Calculated properties

hexagonal Co2Cu2InGa [P-6m2, hexagonal] by AM05 (remark: doubtful: it includes the strain energy of another functional's geometry) -> formation enthalpy 0.1 eV/atom
SnGePb3 [Cm] by vdW-DF-cx (remark: doubtful: it includes the strain energy of another functional's geometry) -> formation enthalpy 0.3 eV/atom
Li3TaTe4 [Pm-3m] by PBEsol -> formation enthalpy 0.4 eV/atom
orthorhombic TiZr2TaSi4 [Pmmm, orthorhombic] by r²SCAN (remark: doubtful: it includes the strain energy of another functional's geometry) -> formation enthalpy -0.4 eV/atom
monoclinic BAl2AsSb2 [Cm, monoclinic] by PBEsol -> formation enthalpy 0.0 eV/atom
rhombohedral ordered RuGe0.25Si0.75 [R3, rhombohedral] by r²SCAN (remark: doubtful: it includes the strain energy of another functional's geometry) -> formation enthalpy -0.5 eV/atom
trigonal In2AlAs3 [P3m1, trigonal] by PBEsol -> formation enthalpy -0.3 eV/atom
monoclinic W3TiSi5 [Cm, monoclinic] by PBEsol -> formation enthalpy -0.4 eV/atom
tetragonal ordered GaTe0.5Se0.5 [P42/mcm, tetragonal] by PET-MAD-S 1.6 (machine-learned potential) -> formation enthalpy -0.4 eV/atom
MoHfS4 [Cmmm] by SCAN (remark: doubtful: it includes the strain energy of another functional's geometry) -> formation enthalpy -1.0 eV/atom
orthorhombic LiAlHf2O6 [Pmm2, orthorhombic] by MACE-MPA-0 (machine-learned potential) -> formation enthalpy -3.1 eV/atom
trigonal HfSi5C6 [P3m1, trigonal] by PET-OMAD-S (machine-learned potential) -> formation enthalpy -0.1 eV/atom